the relaxation of a second structure type (r2SCAN) gives As1 Na1 Sr1 [#129] a theoretical change of the functional's gap to the half-Heusler form of 0.48 eV and a change of volume to the half-Heusler form of 13.5 %.